{"formula": "β-Si3N4(0001) with 6.0 NH2/nm² and 6.0 NH/nm²", "case": "band of the Si-N stretch of NH bonded to Hf and Si (mixed with the rock of NH2 bonded to Si; one mode per cell) at the reacting site after the step N-H* + HfCp(NMe2)3 → N-Hf(C5H5)(NMe2)2* + HNMe2, in-plane cell area of 1.5 nm²", "xc": "rev-vdW-DF2", "remark": "such values missed their lab check in r2SCAN+rVV10; the product may have lower forms", "harmonic vibrational frequency [cm-1]": 872}
{"formula": "ferroelectric orthorhombic hafnium oxide", "case": "Y-Mg pair (Y_Hf–Mg_Hf), ground-state structure at each charge state q", "xc": "HSE06", "remark": "not checked against measurements", "lowest principal value of the elastic dipole tensor for q = -1, E_F = E_VBM (positive = expansive) [eV]": -0.1, "elastic dipole tensor, middle principal component, q = -1, E_F at VBM, positive if the defect expands the lattice [eV]": 14.6, "maximum principal elastic dipole, charge -1, E_F − E_VBM = 0 (positive for expansion) [eV]": 18.0}
{"formula": "HBr on AlN(10-10) where each outermost Al holds one OH and each outermost N holds one H", "case": "molecularly adsorbed at 1.08 per nm²", "xc": "r2SCAN+rVV10", "remark": "the surface is metastable, as it has a lower form; at best metastable, as a reacted form is lower in r2SCAN+rVV10", "sum of the net atomic Bader charges over the adsorbate [e]": 0.01, "adsorption-induced vacuum level shift [eV]": -0.13}
{"formula": "the reaction N2H4* → 2 NH2* on Mo(321) precovered with 3.0 (CH3)3CN per nm²", "case": "1.67 nm² cell", "xc": "rev-vdW-DF2", "remark": "this method missed its lab check on clean surfaces' barriers; the layer has a lower arrangement that the search missed; the layer rearranges into a higher form than its reference, and a lower one may exist; the search may have missed a lower arrangement of the layer", "activation barrier relative to the adsorbed reactant [eV]": 0.22, "reverse activation barrier from the separately adsorbed products [eV]": 3.55}
{"formula": "reaction NiCp(NO)* → Ni(NO)* + (Cp)* on Si-terminated NiSi2(111) precovered with 7.8 Cl per nm²", "case": "in-plane cell area 1.15 nm²", "xc": "RPBE//rev-vdW-DF2", "remark": "an adsorbed state may be short-lived; the surface itself rearranges; the layer rearranges into a higher form than its reference, and a lower one may exist; only an estimate, as no saddle converged; the reactant is unbound in this method, so this means little", "activation barrier relative to the adsorbed reactant [eV]": 3.01}
{"formula": "interstitial Ga atom in the vicinity of the a-Al2O3/a-InGaZn4O7 interface", "case": "4.7 Å into the amorphous Al2O3 from interface 1, bonded to 5 O at charge +3, bonded to 1 Al + 2 O at charge +1, Fermi level at the VBM of amorphous InGaZn4O7, against α-Ga", "xc": "r2SCAN", "remark": "one site in one model; not checked against measurements", "E^f (q = +1) [eV]": -0.88}
{"formula": "zinc-blende ZnSe", "sg": "F-43m", "case": "Ge on Zn's site, charge +2, no free-carrier scattering", "xc": "r2SCAN + T-matrix and Boltzmann transport", "remark": "this method missed its lab check on dopants that give free carriers; the defect's scattering is probably a little low; the change in the bonds probably reaches beyond the atoms calculated", "defect density required to reduce the lattice thermal conductivity by 10% at room temperature [per cm³]": 4e+19, "defect density required to reduce the lattice thermal conductivity by 50% at room temperature [per cm³]": 7.6e+20}
{"formula": "(111) surface of copper, initially bare, with 13.7 oxygen atoms added per square nanometer", "case": "recoil ejection of Cu from the surface, kick along the outward normal to Cu, 4 Cu-Cu and 2 Cu-O bonds to the surface, 0.93 Å below the highest atom, 0.66 nm² cell at 0 K, one trajectory at 7.974 eV recoil", "xc": "r2SCAN molecular dynamics", "ΔPE at 97.8 fs [eV]": 4.88, "ΔPE at 121.79 fs [eV]": 5.47, "ΔPE at 148.79 fs [eV]": 5.46, "ΔPE at 175.79 fs [eV]": 5.59}
{"formula": "second transition state in the aqueous cleavage of the Si-O bond of Si(OH)3-OGa(OH)2(H2O) (a cluster model of a silicate of Ga) by water (helped by H3PO4)", "case": "3 further explicit waters, etchant at 1 mol/L, associative path; at this point: Si-O breaks", "xc": "B3LYP-D4/C-PCM", "Si-O bond distance (bond to the leaving group) [angstrom]": 2.318, "magnitude of the imaginary frequency ν‡ [cm-1]": 144}
{"formula": "purple plague", "sg": "No. 225", "case": "freestanding [110]-oriented nanowire, 0.57 nm in diameter,, wire stoichiometry Al4Au2, 6 atoms in the 1D unit cell", "xc": "PBEsol + non-self-consistent spin-orbit coupling on rescaled r2SCAN geometries", "remark": "partly reconstructed from the ideal cut; run without spin, though it may be magnetic", "Fermi-level DOS per atom [states/(eV atom)]": 0.456}
{"formula": "tungsten", "sg": "No. 223", "case": "Fe diffusion via vacancies, occupying the W lattice site, associated with a missing W atom", "xc": "r2SCAN", "net Bader charge of the Fe atom in the transition state [e]": 0.01, "local magnetic moment on Fe in the transition state [μB]": 2.46, "saddle-point relaxation volume [Å^3]": -9.9, "d_min(Fe-W) at the TS [angstrom]": 2.47}
{"formula": "the reaction NiCp(NO)* → Ni(NO)* + (Cp)* on Al-terminated NiAl(100)", "xc": "harmonic transition-state theory on rev-vdW-DF2", "remark": "this method missed its lab check on barriers; an adsorbate's ring lies on the surface, and has nearly left its metal; it probably has a faster way to split; no saddle, and the path may rise further", "log10(k_1/s⁻¹), forward step, T = 200 °C": 9.8, "log10(k_1/s⁻¹), forward step, T = 300 °C": 10.3, "log10(k_1/s⁻¹), forward step, T = 400 °C": 10.7}